ωB97X-D3(BJ) predicts that gaseous CrCp(CO)2(NO)⁺ (doublet, cation of: dicarbonyl(cyclopentadienyl)(nitrosyl)chromium) has a largest C-Cr-N angle of 95 degrees and a Cp-Cr-N angle of 125 degrees.
optB88-vdW//rev-vdW-DF2 gives the reaction Ru(CH2CHCH2)2(cod)* → Ru(CH2CHCH2)(cod)* + CH2CHCH2* on Ru(0001) precovered with 7.5 CO per nm² (1.59 nm² cell, cod: 1,5-cyclooctadiene) (remark: the same calculation in rev-vdW-DF2 missed its lab check on clean surfaces' barriers; the barrier may be too high, as the path starts above the reactants' lowest state; the saddle has no imaginary mode on a rigid slab; a lower path may have been missed; the saddle is mainly another motion than the bond's breaking) an activation barrier from the adsorbed reactant of 0.71 eV.
HSE06 on r²SCAN geometries gives the recoil ejection of SiF from the surface of F-covered α-cristobalite SiO2(101) (4.9 F atoms/nm²) (kick 25° from the outward normal at a random open azimuth to the group SiF as a whole, which has 3 Si-O bonds to the surface and whose Si lies 1.45 Å below the highest atom, 1.63 nm² cell at 0 K) (remark: not checked against measurements) a frozen-atom removal energy (to take neutral SiF far away with every atom frozen) of 16.02 eV.
r²SCAN+rVV10 on rescaled r²SCAN geometries gives F bound to the Pt vacancy in PtAl2 (space group Fm-3m) (fluorine with 2 Al in its first coordination shell) (remark: not checked against measurements; the lowest interstitial has a host atom off its site, which may take a high barrier to reach; in the undisturbed crystal it would dissolve less, bind to vacancies more strongly and perhaps move faster) a binding energy of interstitial F to the vacancy (positive if they attract, without zero-point energy) of 1.77 eV and a binding energy of interstitial F to the vacancy (positive if they attract, with zero-point energy from r2SCAN) of 1.77 eV.
HSE06 gives Si on Al's site next to Zr on Al's site in wurtzite AlN (space group P63mc) (charge 0, spin 1, about C1 symmetry, nucleus: Al with 4 N at 1.84 to 1.91 Å, 3.19 Å from the atom with the most spin) a net spin on the atom (in its Voronoi cell) of 0.010 electrons, a net s spin on the atom (in its PAW sphere) of 0.001 electrons, a net p spin on the atom (in its PAW sphere) of 0.002 electrons and a net d spin on the atom (in its PAW sphere) of 0.001 electrons.
HSE06 on r²SCAN geometries gives an O atom (bonded to 3 In and 1 Zn at 1.95 to 2.22 Å) in amorphous InGaZnO_x (In/Ga/Zn molar ratio 2/1/1) (defect-free, melt-quenched sample 8) (remark: such values missed their lab check; a learned potential made the glass) a quadrupole coupling C_Q of ¹⁷O of -3.00 MHz.
ωB97M-V//ωB97X-D3(BJ) gives the gas-phase dissociation Ti(OMe)3(OSiMe3)⁺ → Ti(OMe)2(OSiMe3)⁺ + OCH3 (remark: not checked against measurements) a dissociation energy at 0 K of 1.88 eV.
r²SCAN+rVV10 predicts that (P, N)-codoped TiO2 in the α-PbO2 structure (1 P_Ti + 1 N_O in 16 f.u.) (stress-free, lowest-energy arrangement identified) (remark: this method missed its lab check; the rutile cell is partly reconstructed; the rutile cell can't hold a distortion that may lower it; these methods wrongly put other TiO2 phases below rutile; the α-PbO2-type cell's phonons weren't tested) has an energy relative to the rutile phase of 2.2 meV per formula unit.
r²SCAN+rVV10 predicts that a single Pd adatom at a B step (with a triangular microfacet) of Rh(111) (remark: this method missed its lab check on metal adatoms; the slab's magnetism may be an artefact) has an adsorption energy at the step's foot, from the free atom (negative if bound) of -4.485 eV.
ωB97X-D3(BJ) gives gaseous Cr(CO)5(NH3)⁺ (doublet, cation of: amminepentacarbonylchromium) a largest C-Cr-N angle of 179 degrees.
PBEsol (partly with r²SCAN force constants) + T-matrix and Boltzmann transport predicts that a C atom occupying an In lattice site in wurtzite InN (1E20 defects/cm3 of charge +1, C relaxes away from the ideal site, phonon scattering by carriers not included) (remark: the same calculation in r2SCAN missed its lab check on dopants that give free carriers; from a small supercell, whose images affect the defect strongly; the host's gap nearly or wholly closes in this functional) has a mean phonon-defect scattering rate from the mass change alone (0.5 THz) of 0.017 ns⁻¹, a mean phonon-defect scattering rate from the mass change alone (1 THz) of 0.24 ns⁻¹, a mean phonon-defect scattering rate from the mass change alone (1.5 THz) of 1.1 ns⁻¹, a mean phonon-defect scattering rate from the mass change alone (2 THz) of 3.1 ns⁻¹, a mean phonon-defect scattering rate from the mass change alone (3 THz) of 23 ns⁻¹ and a mean phonon-defect scattering rate from the mass change alone (4 THz) of 54 ns⁻¹.
r²SCAN with half a core hole predicts that an O atom (neighbours Ga at 1.80 Å (which has 3 O), Ga at 1.86 Å (4 O), Zn at 1.99 Å (4 O); 2.76 Å from the defect) at an O vacancy (charge +2; the missing O was bonded to 2 Ga and 1 Zn; nearest metals Ga at 2.1 Å, Zn at 2.6 Å, Zn at 3.0 Å, Ga at 3.3 Å and Zn at 3.4 Å) in amorphous Ga-Zn-O with Ga:Zn = 1:5 (convolved with a 1 eV broadening function, energies calibrated on the observed peak of ZnO) (remark: such values missed their lab check; a learned potential made the glass) has an onset of the O K-edge absorption (where the cross-section reaches 0.25 Mb) of 531.87 eV, a centroid of the O K-edge absorption (over 528 to 548 eV) of 539.26 eV, a peak energy of the O K-edge absorption (1st of 2 peaks) of 533.0 eV and a peak energy of the O K-edge absorption (2nd of 2 peaks) of 538.7 eV.
r²SCAN with half a core hole gives the mean spectrum of 8 random O atoms in amorphous In-Ga-Zn oxide (In:Ga:Zn = 2:3:1) (defect-free, quenched sample 7, 1 eV broadening, energy scale calibrated to ZnO's measured peak) (remark: such values missed their lab check; a learned potential made the glass) an onset of the O K-edge absorption (where the cross-section reaches 0.25 Mb) of 532.06 eV, a centroid of the O K-edge absorption (over 528 to 548 eV) of 538.79 eV, a peak energy of the O K-edge absorption (1st of 2 peaks) of 534.4 eV and a peak energy of the O K-edge absorption (2nd of 2 peaks) of 537.2 eV.
RPBE//r²SCAN+rVV10 gives the reaction La* + Cl* + HCOOH(g) → La(HCOO)* + HCl(g) at a top La atom (originally bonded to 8 Cl) on (10-10) surface of LaCl3 (surface area of 1.96 nm² per cell) (remark: not checked against measurements) a reaction energy of the ligand's uptake of -0.16 eV.
r2SCAN gives an O atom (neighbours Zn at 1.89 Å (which has 4 O), Zn at 2.02 Å (4 O), Ga at 2.02 Å (5 O), Zn at 2.03 Å (4 O); 3.12 Å from the defect) at an O vacancy with one H 3.6 Å away (charge -1; as H on metal; the missing O was bonded to 4 Zn; the metals nearest to the vacant site are Zn at 1.6 Å, In at 1.6 Å, Zn at 1.9 Å, Zn at 3.3 Å and Zn at 3.5 Å) in amorphous In-Ga-Zn oxide (In:Ga:Zn = 1:3:6) (remark: not checked against measurements; a learned potential made the glass; metals trap two of the electrons, and in HSE06 such forms are almost never as stable as charge +1; without the cell's charged background, about 0.2 eV higher per unit of positive charge; with the core hole its sign may differ) an initial-state O 1s binding-energy shift (relative to its element's mean in the defect-free film) of -0.20 eV and an initial-state O 1s binding-energy shift (relative to the same atom without the defect) of -0.51 eV.
r2SCAN gives an O atom (bonded to 4 Zn at 1.95 to 2.00 Å) in amorphous In-Zn oxide (In:Zn = 1:5) (defect-free, quenched sample 5) (remark: such values missed their lab check; a learned potential made the glass) a quadrupole coupling C_Q of ¹⁷O of 1.17 MHz and a field-gradient asymmetry η of 0.89.